Relaxed structures from a DFT study of interstitial B at the coincidence interface of tetragonal MoSi2(110) with TiN(001)

They can include metastable forms and reference structures, such as a clean host or a free molecule. Learned potentials proposed many of the starting structures, and made any amorphous part.

A periodic cell (BMo36N48Si72Ti48), relaxed in r2SCAN with the first 42 atoms held:
205
Lattice="9.0347 0 0 -2.2909 11.755 0 0 0 22.8702" pbc="T T T"
N 0.234 2.967 19.016
N 0.354 5.9 19.038
N 3.402 5.889 19.049
N 6.381 5.885 19.012
N 0.542 8.801 19.038
N 3.549 8.817 19.012
N 6.528 8.812 19.049
N 0.661 11.735 19.016
Ti 1.741 4.432 19.087
Ti 7.868 4.49 19.138
Ti 1.939 7.335 19.089
Ti -1.043 7.367 19.089
Ti 2.062 10.212 19.138
Ti -0.845 10.27 19.087
N 3.169 2.986 19.243
N 6.285 2.974 19.232
Ti 4.832 4.366 19.161
Ti 5.098 10.336 19.161
N -2.274 11.716 19.243
N 3.646 11.728 19.232
Ti 4.453 1.367 19.298
Ti 7.768 1.58 19.298
Ti 4.965 7.351 19.362
Ti 1.593 1.473 19.489
Mo 2.753 3.388 21.63
Mo -1.858 11.313 21.63
Si 2.808 0.728 21.701
Si 0.378 2.219 21.701
Mo 7.155 3.436 21.716
Si 0.463 4.779 21.66
Si 2.681 6.054 21.713
Si 7.207 6.079 21.724
Si 2.723 8.623 21.724
Si 7.25 8.648 21.713
Si 0.433 9.923 21.66
Mo 2.775 11.266 21.716
Si 7.232 0.849 21.844
Si 4.989 2.098 21.844
Si 4.942 4.861 21.774
Si 4.988 9.841 21.774
Mo 0.448 7.351 21.876
Mo 4.965 7.351 21.97
Si 1.571 0.18 1.059
Si 6.095 0.16 1.119
Mo 3.828 1.476 1.092
Mo 8.371 1.504 1.093
Si 1.594 2.8 1.061
Si 6.105 2.82 1.118
Si -0.704 4.112 1.069
Si 3.805 4.088 1.07
Mo 1.566 5.378 1.125
Si -0.686 6.715 1.115
Si 1.561 8.019 1.114
Mo -0.691 9.357 1.122
Si 1.579 10.622 1.069
Si 6.105 10.646 1.067
Mo 6.09 5.378 1.156
Si 3.808 6.716 1.159
Si 6.101 8.018 1.159
Mo 3.819 9.355 1.154
Si 2.712 0.854 3.367
Si 7.239 0.863 3.368
Si 4.944 2.146 3.369
Si 0.436 2.156 3.368
Mo 2.696 3.452 3.364
Mo 7.219 3.45 3.37
Si 0.44 4.769 3.355
Si 4.957 4.773 3.367
Si 2.67 6.062 3.374
Si 7.194 6.069 3.378
Mo 0.428 7.382 3.382
Mo 4.946 7.382 3.391
Si 2.696 8.694 3.375
Si 7.222 8.702 3.375
Si 0.415 9.994 3.356
Si 4.935 9.99 3.364
Mo -1.839 11.312 3.36
Mo 2.672 11.312 3.369
Si 1.562 0.214 5.623
Si 6.08 0.206 5.615
Mo 3.819 1.52 5.633
Mo 8.348 1.516 5.633
Si 1.567 2.826 5.63
Si 6.085 2.832 5.622
Si -0.715 4.124 5.615
Si 3.798 4.116 5.623
Mo 1.547 5.427 5.628
Mo 6.07 5.431 5.629
Si -0.698 6.749 5.631
Si 3.82 6.748 5.626
Si 1.533 8.046 5.63
Si 6.057 8.043 5.625
Mo -0.713 9.37 5.63
Mo 3.804 9.361 5.626
Si 1.553 10.667 5.616
Si 6.077 10.678 5.616
Si 2.627 6.076 7.848
Si 2.711 0.878 7.922
Si 7.229 0.9 7.883
Si 0.409 2.189 7.934
Si 4.922 2.165 7.89
Mo 2.675 3.462 7.91
Mo 7.197 3.468 7.867
Si 0.404 4.797 7.89
Si 4.923 4.81 7.883
Si 7.18 6.101 7.901
Mo 0.4 7.433 7.877
Mo 4.933 7.413 7.869
Si 2.669 8.717 7.893
Si 7.229 8.747 7.866
Si 0.399 10.025 7.911
Si 4.928 10.007 7.86
Mo 2.657 11.343 7.867
Mo -1.842 11.353 7.908
Si 6.109 0.145 10.017
Si 6.028 2.934 10.027
Mo 1.479 5.458 10.036
Mo 6.019 5.495 10.042
Si 3.626 6.781 10
Si 6.191 8.1 10.038
Mo 3.82 9.336 10.015
Si -0.787 4.22 10.134
Si 1.627 10.622 10.102
Si 6.046 10.696 10.088
Si 1.523 0.319 10.166
Mo 3.896 1.49 10.2
Mo 8.261 1.552 10.221
Si 1.601 2.829 10.202
Si 3.762 4.135 10.168
Si -0.692 6.766 10.207
Si 1.487 8.066 10.198
Mo -0.717 9.459 10.19
B 4.963 7.351 11.424
Ti 3.384 5.729 12.433
Ti 0.276 3.008 12.473
Ti 0.637 11.673 12.455
Ti 0.075 0.026 12.603
N 4.557 1.413 12.611
N 7.698 1.498 12.597
Ti 6.336 3 12.646
Ti 3.161 2.884 12.738
N -0.876 10.189 12.684
Ti 3.608 11.628 12.652
N 7.856 4.41 12.823
Ti 0.436 5.879 12.82
Ti 6.501 5.888 12.786
N -1.056 7.305 12.83
N 2 7.297 12.832
Ti 3.422 8.719 12.775
Ti 0.532 8.758 12.844
Ti 6.61 8.878 12.752
N 2.088 10.235 12.815
N 5.176 10.296 12.812
N 1.604 1.454 12.851
N 4.796 4.343 12.879
N 1.84 4.416 12.889
N 4.955 7.307 12.87
N 6.025 0.001 14.836
Ti 1.588 1.45 14.831
Ti 4.619 1.448 14.834
Ti 7.629 1.448 14.823
N 6.215 2.906 14.846
N 6.567 8.818 14.837
N -2.287 11.749 14.83
N 0.711 11.744 14.836
N 0.199 2.918 14.85
N 3.205 2.907 14.875
Ti 1.804 4.388 14.909
Ti 4.803 4.388 14.87
Ti 7.813 4.359 14.892
N 3.392 5.849 14.883
N 6.396 5.848 14.863
N 0.377 5.859 14.872
Ti -1.063 7.324 14.912
Ti 1.993 7.31 14.922
Ti 4.97 7.329 14.881
N 0.542 8.799 14.863
N 3.554 8.816 14.852
Ti -0.883 10.296 14.905
Ti 2.145 10.306 14.877
Ti 5.135 10.298 14.851
Ti -0.002 0.015 17.015
Ti 3.018 0.033 17.015
Ti 6.019 0.021 17.023
N 1.597 1.463 17.02
Ti 0.169 2.886 17.022
Ti 3.197 2.911 17.018
Ti 6.213 2.904 17.046
N 1.796 4.395 17.036
N 7.811 4.39 17.035
Ti 0.375 5.87 16.969
Ti 3.427 5.886 17.037
Ti 6.37 5.875 16.998
N 1.966 7.336 17.022
N 4.968 7.341 17.012
N -1.056 7.35 17.017
Ti 0.534 8.818 16.956
Ti 3.565 8.802 16.996
Ti 6.524 8.805 16.998
N -0.886 10.288 17.008
N 2.127 10.292 17.027
N 5.142 10.3 17.041
N 4.606 1.465 17.06
N 7.624 1.459 17.052
N 4.8 4.384 17.057

A periodic cell (BMo36N48Si72Ti48), relaxed in r2SCAN with the first 42 atoms held:
205
Lattice="9.0347 0 0 -2.2909 11.755 0 0 0 22.8702" pbc="T T T"
N 0.234 2.967 19.016
N 0.354 5.9 19.038
N 3.402 5.889 19.049
N 6.381 5.885 19.012
N 0.542 8.801 19.038
N 3.549 8.817 19.012
N 6.528 8.812 19.049
N 0.661 11.735 19.016
Ti 1.741 4.432 19.087
Ti 7.868 4.49 19.138
Ti 1.939 7.335 19.089
Ti -1.043 7.367 19.089
Ti 2.062 10.212 19.138
Ti -0.845 10.27 19.087
N 3.169 2.986 19.243
N 6.285 2.974 19.232
Ti 4.832 4.366 19.161
Ti 5.098 10.336 19.161
N -2.274 11.716 19.243
N 3.646 11.728 19.232
Ti 4.453 1.367 19.298
Ti 7.768 1.58 19.298
Ti 4.965 7.351 19.362
Ti 1.593 1.473 19.489
Mo 2.753 3.388 21.63
Mo -1.858 11.313 21.63
Si 2.808 0.728 21.701
Si 0.378 2.219 21.701
Mo 7.155 3.436 21.716
Si 0.463 4.779 21.66
Si 2.681 6.054 21.713
Si 7.207 6.079 21.724
Si 2.723 8.623 21.724
Si 7.25 8.648 21.713
Si 0.433 9.923 21.66
Mo 2.775 11.266 21.716
Si 7.232 0.849 21.844
Si 4.989 2.098 21.844
Si 4.942 4.861 21.774
Si 4.988 9.841 21.774
Mo 0.448 7.351 21.876
Mo 4.965 7.351 21.97
Si 1.604 0.144 1.063
Si 6.128 0.125 1.12
Mo 3.862 1.44 1.094
Mo 8.405 1.468 1.092
Si 1.628 2.765 1.06
Si 6.139 2.784 1.119
Si -0.669 4.078 1.071
Si 3.838 4.053 1.068
Mo 1.6 5.343 1.122
Si -0.652 6.68 1.115
Si 1.595 7.984 1.114
Mo -0.657 9.322 1.126
Si 1.611 10.587 1.07
Si 6.139 10.61 1.071
Mo 6.125 5.344 1.153
Si 3.843 6.681 1.162
Si 6.136 7.983 1.158
Mo 3.854 9.322 1.157
Si 2.775 0.786 3.372
Si 7.302 0.796 3.371
Si 0.501 2.089 3.366
Si 5.007 2.079 3.369
Mo 2.76 3.386 3.361
Mo 7.285 3.385 3.369
Si 0.509 4.705 3.362
Si 5.02 4.707 3.365
Si 2.735 5.996 3.374
Si 7.259 6.005 3.374
Mo 0.493 7.316 3.381
Mo 5.009 7.316 3.392
Si 2.762 8.629 3.376
Si 7.285 8.636 3.378
Si 0.477 9.928 3.362
Si 4.998 9.925 3.368
Mo -1.776 11.246 3.366
Mo 2.734 11.247 3.372
Si 1.654 0.111 5.635
Si 6.169 0.109 5.623
Mo 3.908 1.425 5.636
Mo 8.44 1.419 5.634
Si 1.666 2.727 5.625
Si 6.178 2.733 5.615
Si -0.618 4.028 5.611
Si 3.893 4.02 5.62
Mo 1.653 5.327 5.636
Mo 6.166 5.331 5.622
Si -0.596 6.654 5.63
Si 3.91 6.651 5.631
Si 1.636 7.949 5.616
Si 6.147 7.949 5.632
Mo -0.619 9.266 5.637
Mo 3.894 9.269 5.63
Si 1.642 10.572 5.622
Si 6.17 10.577 5.628
Si 2.821 0.75 7.94
Si 7.344 0.774 7.882
Si 5.039 2.041 7.888
Si 0.53 2.052 7.917
Mo 2.797 3.343 7.915
Mo 7.324 3.355 7.864
Si 0.574 4.657 7.883
Si 5.058 4.696 7.865
Si 2.789 5.965 7.933
Si 7.304 5.982 7.863
Mo 0.552 7.265 7.868
Mo 5.044 7.282 7.856
Si 2.796 8.595 7.898
Si 7.328 8.597 7.911
Si 0.523 9.885 7.9
Si 5.041 9.891 7.879
Mo -1.734 11.223 7.922
Mo 2.768 11.23 7.872
Si 6.236 0.035 10.026
Si 6.185 2.791 10.024
Mo 6.242 5.352 10.012
Si -0.391 6.444 10.001
Mo 3.925 9.257 10.026
Si -0.62 4.005 10.076
Si 3.99 4.008 10.093
Si 6.083 7.965 10.069
Mo -0.564 9.193 10.08
Si 1.684 10.493 10.137
Si 1.629 0.089 10.211
Mo 4.008 1.39 10.246
Mo 8.388 1.44 10.172
Si 1.721 2.61 10.168
Mo 1.731 5.207 10.197
Si 3.934 6.644 10.18
Si 1.701 7.925 10.232
Si 6.194 10.566 10.179
B 7.566 7.342 11.337
Ti 6.426 8.971 12.445
Ti 0.254 3.006 12.452
Ti 0.607 11.726 12.527
N 4.513 1.445 12.606
N 7.669 1.54 12.613
Ti 3.118 2.973 12.581
Ti 3.529 11.636 12.598
Ti 0.02 0.063 12.74
Ti 6.314 3.049 12.681
N 1.749 4.513 12.689
N 4.744 4.411 12.819
N 7.807 4.452 12.801
Ti 0.338 5.895 12.805
Ti 3.321 5.884 12.805
Ti 6.225 5.92 12.826
N -1.201 7.388 12.803
N 1.902 7.387 12.822
Ti 3.463 8.749 12.804
Ti 0.512 8.893 12.814
N 2.037 10.273 12.796
N 1.574 1.504 12.855
N 4.912 7.379 12.871
N -0.957 10.289 12.898
N 5.092 10.363 12.892
N 2.975 0.03 14.848
Ti 1.584 1.498 14.83
Ti 4.582 1.493 14.809
Ti 7.587 1.494 14.84
N 3.165 2.949 14.831
N 6.179 2.942 14.841
N 0.168 2.958 14.843
N 0.319 5.897 14.838
N 5.989 0.039 14.852
N 9.002 0.039 14.874
Ti 1.749 4.405 14.902
Ti 4.762 4.385 14.896
Ti 7.767 4.405 14.852
N 3.336 5.884 14.864
N 6.34 5.879 14.866
Ti -1.133 7.379 14.896
Ti 1.899 7.364 14.911
Ti 4.925 7.379 14.895
N 0.492 8.837 14.866
N 3.507 8.849 14.869
N 6.509 8.852 14.879
Ti -0.933 10.298 14.901
Ti 2.113 10.336 14.884
Ti 5.115 10.332 14.883
Ti 0.344 5.876 16.949
Ti 9.02 0.035 17.018
Ti 3.004 0.059 17.021
N 1.584 1.485 17.021
N 4.588 1.486 17.047
Ti 0.156 2.905 17.019
Ti 3.178 2.932 17.025
Ti 6.201 2.928 17.018
N 1.77 4.413 17.005
N 7.795 4.409 17.025
Ti 3.397 5.904 17.002
Ti 6.346 5.9 16.992
N -1.082 7.365 17.001
N 1.936 7.351 17.015
N 4.952 7.361 17.041
Ti 0.513 8.837 16.967
Ti 3.548 8.819 16.996
Ti 6.487 8.812 17.039
N -0.911 10.304 17.034
N 2.109 10.313 17.033
Ti 5.999 0.04 17.058
N 7.604 1.478 17.063
N 4.773 4.394 17.052
N 5.12 10.316 17.06

A periodic cell (BMo36N48Si72Ti48), relaxed in r2SCAN with the first 42 atoms held:
205
Lattice="9.0347 0 0 -2.2909 11.755 0 0 0 22.8702" pbc="T T T"
N 0.234 2.967 19.016
N 0.354 5.9 19.038
N 3.402 5.889 19.049
N 6.381 5.885 19.012
N 0.542 8.801 19.038
N 3.549 8.817 19.012
N 6.528 8.812 19.049
N 0.661 11.735 19.016
Ti 1.741 4.432 19.087
Ti 7.868 4.49 19.138
Ti 1.939 7.335 19.089
Ti -1.043 7.367 19.089
Ti 2.062 10.212 19.138
Ti -0.845 10.27 19.087
N 3.169 2.986 19.243
N 6.285 2.974 19.232
Ti 4.832 4.366 19.161
Ti 5.098 10.336 19.161
N -2.274 11.716 19.243
N 3.646 11.728 19.232
Ti 4.453 1.367 19.298
Ti 7.768 1.58 19.298
Ti 4.965 7.351 19.362
Ti 1.593 1.473 19.489
Mo 2.753 3.388 21.63
Mo -1.858 11.313 21.63
Si 2.808 0.728 21.701
Si 0.378 2.219 21.701
Mo 7.155 3.436 21.716
Si 0.463 4.779 21.66
Si 2.681 6.054 21.713
Si 7.207 6.079 21.724
Si 2.723 8.623 21.724
Si 7.25 8.648 21.713
Si 0.433 9.923 21.66
Mo 2.775 11.266 21.716
Si 7.232 0.849 21.844
Si 4.989 2.098 21.844
Si 4.942 4.861 21.774
Si 4.988 9.841 21.774
Mo 0.448 7.351 21.876
Mo 4.965 7.351 21.97
Si 1.559 0.195 1.057
Si 6.082 0.175 1.117
Mo 3.816 1.491 1.089
Mo 8.359 1.521 1.089
Si 1.583 2.816 1.06
Si 6.093 2.835 1.116
Si -0.714 4.127 1.067
Si 3.793 4.105 1.068
Mo 1.554 5.394 1.122
Si -0.698 6.732 1.114
Si 1.548 8.036 1.114
Mo -0.703 9.372 1.119
Mo 3.807 9.371 1.15
Si 1.565 10.636 1.069
Si 6.093 10.661 1.067
Mo 6.078 5.394 1.153
Si 3.796 6.733 1.158
Si 6.09 8.035 1.16
Si 2.688 0.882 3.362
Si 7.214 0.891 3.36
Si 0.414 2.186 3.363
Si 4.92 2.176 3.364
Mo 2.674 3.482 3.356
Mo 7.196 3.479 3.362
Si 0.42 4.801 3.353
Si 4.933 4.804 3.364
Si 2.649 6.094 3.37
Si 7.171 6.101 3.375
Mo 0.405 7.412 3.377
Mo 4.925 7.414 3.387
Si 2.673 8.723 3.373
Si 7.198 8.732 3.376
Si 0.389 10.022 3.362
Si 4.913 10.019 3.362
Mo -1.863 11.342 3.353
Mo 2.648 11.34 3.363
Si 6.045 0.248 5.607
Si 1.529 0.255 5.617
Mo 3.783 1.565 5.62
Mo 8.317 1.556 5.62
Si 1.538 2.873 5.619
Si 6.049 2.873 5.61
Si -0.751 4.17 5.598
Si 3.763 4.163 5.622
Mo 1.518 5.473 5.617
Mo 6.034 5.473 5.621
Si -0.737 6.796 5.628
Si 3.789 6.795 5.625
Si 1.497 8.09 5.628
Si 6.026 8.089 5.637
Mo -0.753 9.417 5.629
Mo 3.772 9.407 5.616
Si 1.516 10.71 5.614
Si 6.045 10.717 5.614
Mo 7.149 3.515 7.84
Si 0.362 4.862 7.839
Si 4.888 10.061 7.849
Si 2.668 0.94 7.921
Si 7.188 0.95 7.871
Si 0.359 2.248 7.887
Si 4.868 2.224 7.876
Mo 2.626 3.528 7.908
Si 4.88 4.869 7.874
Si 2.624 6.172 7.866
Si 7.129 6.157 7.902
Mo 0.342 7.506 7.856
Mo 4.889 7.469 7.868
Si 2.624 8.778 7.877
Si 0.341 10.078 7.901
Mo -1.883 11.409 7.91
Mo 2.612 11.404 7.851
Si 7.159 8.788 7.95
Si 6.058 0.232 10.003
Si 5.994 2.949 10.008
Mo 5.976 5.478 10.029
Mo 1.415 5.593 9.964
Mo 3.757 9.464 9.982
Si -0.832 4.271 10.058
Si 3.699 6.946 10.125
Si 1.556 10.681 10.067
Si 5.99 10.742 10.077
Si 1.483 0.373 10.167
Mo 3.854 1.531 10.181
Mo 8.241 1.63 10.202
Si 1.466 2.876 10.164
Si 3.721 4.191 10.176
Si -0.784 6.847 10.205
Si 1.458 8.136 10.162
Si 6.001 8.082 10.179
Mo -0.773 9.526 10.239
B 1.937 4.281 11.557
Ti 3.515 5.815 12.395
Ti 0.625 11.664 12.399
Ti -2.216 11.702 12.532
N 4.568 1.388 12.618
N 7.696 1.476 12.614
Ti 6.362 3.03 12.593
Ti 0.216 2.853 12.738
Ti 0.432 5.871 12.742
Ti 3.553 8.665 12.711
N -0.863 10.153 12.655
Ti 3.612 11.613 12.668
Ti 3.257 2.848 12.795
N 7.885 4.386 12.795
Ti 6.462 5.899 12.778
N -1.017 7.281 12.824
N 2.036 7.289 12.845
Ti 0.587 8.762 12.82
Ti 6.576 8.803 12.766
N 2.108 10.225 12.803
N 5.183 10.268 12.803
N 1.627 1.41 12.877
N 4.825 4.323 12.904
N 4.988 7.294 12.863
N 1.856 4.38 12.974
Ti 7.628 1.42 14.835
N 0.563 8.787 14.847
N 3.571 8.795 14.842
N 6.578 8.797 14.843
Ti 2.164 10.282 14.849
N -2.279 11.723 14.838
N 3.746 11.733 14.842
Ti 1.611 1.405 14.865
Ti 4.635 1.426 14.86
N 0.204 2.886 14.855
N 3.224 2.886 14.916
N 6.231 2.892 14.862
Ti 1.815 4.37 14.946
Ti 4.823 4.371 14.894
Ti 7.823 4.368 14.892
N 0.391 5.846 14.867
N 3.414 5.834 14.897
N 6.409 5.84 14.859
Ti -1.03 7.31 14.904
Ti 2.002 7.291 14.902
Ti 4.99 7.308 14.87
Ti -0.872 10.273 14.895
Ti 5.143 10.276 14.854
N 0.727 11.717 14.856
Ti 0.005 0.003 17.037
Ti 3.026 0.023 17.02
Ti 6.018 0 17.022
N 1.6 1.45 17.036
Ti 0.179 2.889 17
Ti 3.206 2.899 17.046
N 1.803 4.391 17.035
N 7.815 4.384 17.037
Ti 0.378 5.868 16.981
Ti 3.439 5.887 17.041
Ti 6.387 5.872 16.999
N -1.046 7.346 17.013
N 1.974 7.33 17.016
N 4.973 7.335 17.028
Ti 0.549 8.815 16.954
Ti 3.577 8.794 17.005
Ti 6.524 8.787 16.997
N -0.88 10.277 17
N 2.134 10.28 17.023
N 5.152 10.292 17.042
N 7.627 1.448 17.055
N 4.617 1.457 17.066
Ti 6.221 2.895 17.071
N 4.807 4.376 17.065

A periodic cell (BMo36N48Si72Ti48), relaxed in r2SCAN with the first 42 atoms held:
205
Lattice="9.0347 0 0 -2.2909 11.755 0 0 0 22.8702" pbc="T T T"
N 0.234 2.967 19.016
N 0.354 5.9 19.038
N 3.402 5.889 19.049
N 6.381 5.885 19.012
N 0.542 8.801 19.038
N 3.549 8.817 19.012
N 6.528 8.812 19.049
N 0.661 11.735 19.016
Ti 1.741 4.432 19.087
Ti 7.868 4.49 19.138
Ti 1.939 7.335 19.089
Ti -1.043 7.367 19.089
Ti 2.062 10.212 19.138
Ti -0.845 10.27 19.087
N 3.169 2.986 19.243
N 6.285 2.974 19.232
Ti 4.832 4.366 19.161
Ti 5.098 10.336 19.161
N -2.274 11.716 19.243
N 3.646 11.728 19.232
Ti 4.453 1.367 19.298
Ti 7.768 1.58 19.298
Ti 4.965 7.351 19.362
Ti 1.593 1.473 19.489
Mo 2.753 3.388 21.63
Mo -1.858 11.313 21.63
Si 2.808 0.728 21.701
Si 0.378 2.219 21.701
Mo 7.155 3.436 21.716
Si 0.463 4.779 21.66
Si 2.681 6.054 21.713
Si 7.207 6.079 21.724
Si 2.723 8.623 21.724
Si 7.25 8.648 21.713
Si 0.433 9.923 21.66
Mo 2.775 11.266 21.716
Si 7.232 0.849 21.844
Si 4.989 2.098 21.844
Si 4.942 4.861 21.774
Si 4.988 9.841 21.774
Mo 0.448 7.351 21.876
Mo 4.965 7.351 21.97
Si 1.601 0.173 1.061
Si 6.124 0.154 1.119
Mo 3.858 1.469 1.093
Mo 8.401 1.498 1.09
Si 1.625 2.795 1.059
Si 6.135 2.814 1.118
Si -0.671 4.107 1.07
Si 3.836 4.083 1.069
Mo 1.599 5.372 1.122
Si -0.654 6.711 1.118
Si 1.591 8.014 1.112
Mo -0.66 9.352 1.124
Si 1.608 10.615 1.072
Si 6.135 10.639 1.068
Mo 6.124 5.374 1.152
Si 3.84 6.713 1.165
Si 6.133 8.013 1.157
Mo 3.851 9.351 1.155
Si 2.77 0.843 3.37
Si 7.296 0.851 3.367
Si 0.496 2.146 3.36
Si 5.002 2.135 3.366
Mo 2.757 3.443 3.359
Mo 7.28 3.441 3.365
Si 0.504 4.762 3.362
Si 5.017 4.765 3.366
Si 2.733 6.055 3.372
Si 7.256 6.062 3.372
Mo 0.49 7.372 3.38
Mo 5.007 7.373 3.393
Si 2.755 8.684 3.38
Si 7.28 8.691 3.381
Si 0.472 9.982 3.363
Si 4.993 9.98 3.365
Mo -1.781 11.303 3.361
Mo 2.728 11.302 3.369
Si 1.647 0.193 5.622
Si 6.161 0.188 5.616
Mo 3.905 1.505 5.632
Mo 8.431 1.503 5.621
Si 1.658 2.81 5.623
Si 6.169 2.814 5.61
Si -0.627 4.11 5.609
Si 3.886 4.106 5.617
Mo 1.646 5.417 5.627
Mo 6.163 5.414 5.62
Si -0.604 6.742 5.629
Si 3.907 6.737 5.64
Si 1.626 8.033 5.632
Si 6.144 8.033 5.64
Mo -0.626 9.348 5.635
Mo 3.885 9.352 5.628
Si 1.633 10.649 5.623
Si 6.162 10.657 5.621
Si 0.566 4.805 7.843
Si 5.04 4.795 7.847
Si 2.822 0.857 7.92
Si 7.332 0.873 7.86
Si 0.522 2.161 7.907
Si 5.034 2.153 7.892
Mo 2.792 3.444 7.901
Mo 7.31 3.456 7.862
Si 2.781 6.085 7.931
Si 7.315 6.103 7.857
Mo 0.532 7.406 7.883
Mo 5.039 7.406 7.864
Si 2.788 8.696 7.912
Si 7.319 8.711 7.947
Si 0.503 9.999 7.92
Si 5.032 9.983 7.865
Mo -1.729 11.32 7.892
Mo 2.754 11.328 7.875
Mo 6.219 5.461 9.949
Si 6.239 0.146 10.006
Si -0.502 4.139 9.963
Mo 3.928 9.361 10.039
Si 1.623 0.277 10.147
Mo 8.422 1.473 10.099
Si 6.174 2.923 10.102
Si 3.947 4.163 10.111
Mo 1.668 5.391 10.1
Si 1.73 10.607 10.139
Si 6.161 10.671 10.064
Si 1.737 2.763 10.165
Si -0.543 6.792 10.177
Si 3.939 6.769 10.197
Si 1.661 8.027 10.219
Si 6.199 7.979 10.172
Mo -0.592 9.425 10.198
Mo 4.03 1.495 10.262
B 7.249 4.213 11.478
Ti 0.236 3.006 12.369
Ti 0.617 11.686 12.464
Ti 0.016 0.027 12.646
N 4.49 1.398 12.626
Ti 3.56 11.568 12.605
N 7.591 1.445 12.69
Ti 3.071 2.931 12.654
Ti 6.305 5.948 12.746
Ti 6.485 8.848 12.654
N -0.93 10.187 12.673
N 1.536 1.471 12.831
Ti 6.048 2.732 12.833
N 7.692 4.322 12.841
N 1.722 4.455 12.784
Ti 3.333 5.809 12.774
Ti 0.41 5.959 12.836
N -1.144 7.29 12.847
N 1.922 7.321 12.834
Ti 3.452 8.692 12.762
Ti 0.517 8.795 12.82
N 2.038 10.221 12.821
N 5.097 10.286 12.815
N 4.717 4.325 12.87
N 4.918 7.322 12.874
Ti 7.584 1.427 14.848
Ti 1.541 1.45 14.815
N 6.52 8.816 14.844
N 0.656 11.732 14.829
N 6.706 11.74 14.84
Ti 4.528 1.412 14.912
N 0.142 2.914 14.853
N 3.143 2.903 14.861
N 6.149 2.882 14.899
Ti 1.726 4.365 14.915
Ti 4.753 4.368 14.903
Ti 7.743 4.364 14.867
N 3.336 5.846 14.871
N 6.335 5.841 14.86
N 0.318 5.858 14.86
Ti -1.127 7.321 14.892
Ti 1.924 7.331 14.924
Ti 4.935 7.327 14.877
N 0.493 8.802 14.861
N 3.514 8.808 14.856
Ti -0.913 10.294 14.883
Ti 2.116 10.299 14.881
Ti 5.099 10.286 14.862
N 3.687 11.741 14.859
Ti 2.994 0.035 17.012
Ti 9.008 0.009 17.015
N 1.57 1.459 17.019
Ti 0.157 2.889 17.024
Ti 3.156 2.908 17.033
Ti 6.191 2.9 17.028
N 1.765 4.394 17.021
N 7.785 4.387 17.019
Ti 0.341 5.859 16.958
Ti 3.396 5.885 17.016
Ti 6.349 5.88 17.004
N 1.942 7.337 17.024
N 4.951 7.343 17.029
N -1.079 7.35 17.013
Ti 0.516 8.822 16.964
Ti 3.556 8.807 17.002
Ti 6.496 8.797 17.022
N -0.911 10.284 17
N 2.104 10.287 17.025
N 5.123 10.297 17.045
Ti 5.989 0.002 17.059
N 4.581 1.463 17.077
N 7.6 1.453 17.075
N 4.771 4.375 17.064
